Simulation summary

At the BEEF-vdW against the same structure level, B2 OsSi (compare: structure) shows a ΔE(BEEF-vdW) vs. the trial's reported lower-lying structure of 15 meV atom⁻¹.